Simulation summary

cubic zinc-blende ZnS with 50% of the cations substituted by Cd, stress-free, one quasi-random Zn24Cd24S48 cell | LDA (remark: not checked against measurements) | energy relative to the wurtzite phase: -5.3 meV per formula unit
rock salt GaN with Fe on 8.33% of the cation sites, stress-free, one quasi-random Ga44Fe4N48 cell | r2SCAN (remark: the same calculation in r2SCAN+rVV10 missed its lab check; an electronic state is unsure) | energy relative to the wurtzite phase: 879.1 meV per formula unit
Be+Si co-substituted GaN in the zinc blende structure (cation site fractions: Be 12.5%, Si 12.5%), stress-free, one quasi-random Ga36Be6Si6N48 cell | r2SCAN+rVV10 (remark: not checked against measurements) | energy relative to the wurtzite phase: -18.1 meV per formula unit
NaCl-type AlN with 16.7% Ca and 16.7% Ge substitution on the cation sublattice, stress-free, one quasi-random Al32Ca8Ge8N48 cell | LDA (remark: the same calculation in r2SCAN+rVV10 missed its lab check) | energy relative to the wurtzite phase: 319.7 meV per formula unit
rock salt ZnO with Y on 4.17% of the cation sites and compensating vacancies on 2.08% of the cation sites, stress-free, one quasi-random Zn45Y2O48 cell | PBEsol (remark: the same calculation in r2SCAN+rVV10 missed its lab check) | energy relative to the wurtzite phase: 178.1 meV per formula unit
Li+V co-substituted AlN in the zinc blende structure (cation site fractions: Li 8.33%, V 8.33%), stress-free, one quasi-random Al40Li4V4N48 cell | r2SCAN+rVV10 (remark: not checked against measurements; a structure has almost no gap, so the k-mesh may be too coarse; an electronic state is unsure) | energy relative to the wurtzite phase: -7.6 meV per formula unit
rock salt GaN with Zn on 8.33% of the cation sites and Sn on 8.33% of the cation sites, stress-free, one quasi-random Ga40Zn4Sn4N48 cell | HSE06 on r2SCAN+rVV10 geometries (remark: the same calculation in r2SCAN+rVV10 missed its lab check) | energy relative to the wurtzite phase: 849.0 meV per formula unit
Hf-doped layered hexagonal ZnO with charge-compensating cation vacancies (Hf on 4.17%, vacancies on 4.17% of cation sites), layers held flat, stress-free, one quasi-random Zn44Hf2O48 cell | r2SCAN (remark: not checked against measurements) | energy relative to the wurtzite phase: 80.3 meV per formula unit